DFT results

We ran r²SCAN on a (101) slab of tetragonal Ge2 Pd1 Sn1 Sr1 (space group I4mm, #107) (top layer half a plane of Sr, then Ge) and found that its electron work function is 3.06 eV.